bare TiN(100) compared with a-Si3N4 terminated by 4.3 NH2 and 4.3 NH groups per nm², initial uptake of RuO4 after the inhibitor pyridine (100 Pa; a full layer wherever it stays), precursor at 10 Pa
functional: transition-state theory on r2SCAN+rVV10 (no better than guessing on published processes)
remark: this method missed its lab check on sticking probabilities; first steps on ideal surfaces, not a film's selectivity; one patch of a glass that a learned potential made; the limits are for a further step that takes 1 s or no time; the slab has a lower form; this approach missed its lab check on selectivity; uptake on TiN(100) may be too high
lower limit of lg(r_TiN(100)/r_Si3N4) at 150 °C: 7.5
lower limit of lg(r_TiN(100)/r_Si3N4) at 250 °C: 6.9
lower limit of lg(r_TiN(100)/r_Si3N4) at 350 °C: 6.4
upper end of the estimated range of log10 of the TiN(100)-to-Si3N4 uptake rate ratio at 150 °C: 10.4
upper end of the estimated range of log10 of the TiN(100)-to-Si3N4 uptake rate ratio at 250 °C: 9.2
upper end of the estimated range of log10 of the TiN(100)-to-Si3N4 uptake rate ratio at 350 °C: 8.4